First-principles data

According to DD-r2SCANH with spin-orbit coupling, Ga3LiNa2Te6 [I-42d] has an offset of the lowest direct gap above the band gap computed with DD-r²SCANH of 0.00 eV. According to DD-r2SCANH, P4S5 [P2_1/m] has an offset of the lowest direct gap above the band gap computed with DD-r²SCANH of 0.00 eV. At the DD-r2SCANH with spin-orbit coupling level, CdSnTeO6 [P312] shows an offset of the lowest direct gap above the band gap computed with DD-r²SCANH of 0.47 eV. At the DD-r2SCANH with spin-orbit coupling level, CuLuPbS3 [Cmcm] shows an offset of the lowest direct gap above the band gap computed with DD-r²SCANH of 0.41 eV. At the DD-r2SCANH with spin-orbit coupling level, Ag2IF·H2O [P2_1] shows an offset of the lowest direct gap above the band gap computed with DD-r²SCANH of 0.01 eV. At the DD-r2SCANH with spin-orbit coupling level, Sn2GaRbO6 [C2/m] shows an offset of the lowest direct gap above the band gap computed with DD-r²SCANH of 0.07 eV. According to DD-r2SCANH with spin-orbit coupling, ScBiBa2O6 [Fm-3m] has an offset of the lowest direct gap above the band gap computed with DD-r²SCANH of 0.06 eV. According to DD-r2SCANH, Sc2C3N6 [C2/m] has an offset of the lowest direct gap above the band gap computed with DD-r²SCANH of 0.35 eV. According to DD-r2SCANH with spin-orbit coupling, B1 CsH has an offset of the lowest direct gap above the band gap computed with DD-r²SCANH of 0.00 eV. At the DD-r2SCANH with spin-orbit coupling level, PbTlOF [Pmc2_1] shows an offset of the lowest direct gap above the band gap computed with DD-r²SCANH of 0.50 eV. At the DD-r2SCANH with spin-orbit coupling level, CeBa2Rb2O5 [C2] shows an offset of the lowest direct gap above the band gap computed with DD-r²SCANH of 0.05 eV. According to DD-r2SCANH with spin-orbit coupling, Pb5Ba3S8 [R3m] has an offset of the lowest direct gap above the band gap computed with DD-r²SCANH of 0.00 eV.